Computed values

crystal, space group, theory, result
CaY2Ag3, P-3m1, DFT-r2SCAN, average Bader charge of Ca 1.33 e; average Bader charge of Y 1.59 e; average Bader charge of Ag -1.50 e
ZnN4H8Cl2, C2/m, r2SCAN+rVV10, average Bader charge of Zn 1.25 e; average Bader charge of N -0.79 e; average Bader charge of H 0.43 e; average Bader charge of Cl -0.75 e
zinc selenate, #62, DFT-r2SCAN, average Bader charge of Zn 1.47 e; average Bader charge of Se 3.00 e; average Bader charge of O -1.12 e
ZrNbIr6, P4/mmm, DFT-r2SCAN, average Bader charge of Zr 1.86 e; average Bader charge of Nb 1.68 e; average Bader charge of Ir -0.59 e
InMg₂Y₂, #166, DFT-r2SCAN, average Bader charge of Y 1.18 e; average Bader charge of Mg -0.09 e; average Bader charge of In -2.18 e
C30H26N4S4, P-1, r2SCAN+rVV10, average Bader charge of C 0.10 e; average Bader charge of H 0.07 e; average Bader charge of N -1.30 e; average Bader charge of S 0.06 e
K6H2I3Cl, C2/m, r2SCAN+rVV10, average Bader charge of K 0.82 e; average Bader charge of H -0.80 e; average Bader charge of I -0.82 e; average Bader charge of Cl -0.86 e
Ca₄ScZn₅, #123, DFT-r2SCAN, average Bader charge of Ca 1.28 e; average Bader charge of Sc 1.43 e; average Bader charge of Zn -1.31 e
Fe₃Ni₁₂Si, #123, DFT-r2SCAN, average Bader charge of Fe 0.53 e; average Bader charge of Ni -0.17 e; average Bader charge of Si 0.39 e
AuLaSe₂SrTe, #63, r2SCAN+rVV10, average Bader charge of Sr 1.52 e; average Bader charge of La 1.80 e; average Bader charge of Au -0.37 e; average Bader charge of Te -0.81 e; average Bader charge of Se -1.07 e
IrO₆PdV, #163, DFT-r2SCAN, average Bader charge of Pd 1.50 e; average Bader charge of Ir 1.83 e; average Bader charge of V 2.27 e; average Bader charge of O -0.93 e
C₃GaY₃, #51, DFT-r2SCAN, average Bader charge of Y 1.75 e; average Bader charge of Ga -0.86 e; average Bader charge of C -1.46 e
C₁₂H₈O₄, #15, r2SCAN+rVV10, average Bader charge of C 0.26 e; average Bader charge of H 0.22 e; average Bader charge of O -1.23 e
Ni₂Si₃Zr₃, #63, DFT-r2SCAN, average Bader charge of Zr 1.44 e; average Bader charge of Ni -0.78 e; average Bader charge of Si -0.92 e
FeAu2ScO6, C2/c, r2SCAN+U, average Bader charge of Fe 1.92 e; average Bader charge of Au 1.19 e; average Bader charge of Sc 2.13 e; average Bader charge of O -1.07 e
F₅KPb₂, #63, DFT-r2SCAN, average Bader charge of K 0.90 e; average Bader charge of Pb 1.59 e; average Bader charge of F -0.82 e
Sr2FeCrAsO3, P4/nmm, DFT-r2SCAN, average Bader charge of Sr 1.55 e; average Bader charge of Fe 0.50 e; average Bader charge of Cr 1.74 e; average Bader charge of As -1.21 e; average Bader charge of O -1.38 e
IrNb₁₄Ru, #65, DFT-r2SCAN, average Bader charge of Nb 0.22 e; average Bader charge of Ru -1.27 e; average Bader charge of Ir -1.85 e
Cs₂ErF₆Na double perovskite, -, DFT-r2SCAN, average Bader charge of Cs 0.91 e; average Bader charge of Na 0.91 e; average Bader charge of Er 2.32 e; average Bader charge of F -0.84 e
BRh₄Y₂Zn₂, #139, DFT-r2SCAN, average Bader charge of Y 1.71 e; average Bader charge of Rh -0.89 e; average Bader charge of Zn 0.15 e; average Bader charge of B -0.15 e
Mg₃₀NiO₃₂Ti, #123, r2SCAN+U, average Bader charge of Mg 1.74 e; average Bader charge of Ni 0.67 e; average Bader charge of Ti 1.97 e; average Bader charge of O -1.72 e
Ag₇Au₂, #162, DFT-r2SCAN, average Bader charge of Ag 0.08 e; average Bader charge of Au -0.27 e
Sc3RhO6, R-3, DFT-r2SCAN, average Bader charge of Sc 2.10 e; average Bader charge of Rh 1.34 e; average Bader charge of O -1.27 e
As₂BaCaCu₂, #164, DFT-r2SCAN, average Bader charge of Ba 1.29 e; average Bader charge of Ca 1.44 e; average Bader charge of Cu -0.10 e; average Bader charge of As -1.26 e
Ba2UNbO6, C2/m, r2SCAN+U, average Bader charge of Ba 1.56 e; average Bader charge of U 2.44 e; average Bader charge of Nb 2.55 e; average Bader charge of O -1.35 e
CaCo2Ga5, Immm, DFT-r2SCAN, average Bader charge of Ca 1.40 e; average Bader charge of Co -0.67 e; average Bader charge of Ga -0.01 e
Ba₂Cu₂O₅, #33, DFT-r2SCAN, average Bader charge of Ba 1.59 e; average Bader charge of Cu 1.22 e; average Bader charge of O -1.12 e
CsKTl2Cl8, I-4, r2SCAN+rVV10, average Bader charge of Cs 0.87 e; average Bader charge of K 0.88 e; average Bader charge of Tl 1.37 e; average Bader charge of Cl -0.56 e
AgMg₆Pd₃, #11, DFT-r2SCAN, average Bader charge of Mg 1.50 e; average Bader charge of Pd -2.35 e; average Bader charge of Ag -1.97 e
C₁₅H₁₃ClN₂O₃, #2, r2SCAN+rVV10, average Bader charge of C 0.25 e; average Bader charge of H 0.26 e; average Bader charge of O -1.24 e; average Bader charge of N -1.32 e; average Bader charge of Cl -0.77 e
Ba2AuGa7, P-4m2, DFT-r2SCAN, average Bader charge of Ba 1.23 e; average Bader charge of Au -0.96 e; average Bader charge of Ga -0.21 e
BaSrMg2, P4/mmm, DFT-r2SCAN, average Bader charge of Ba 0.86 e; average Bader charge of Sr 1.15 e; average Bader charge of Mg -1.00 e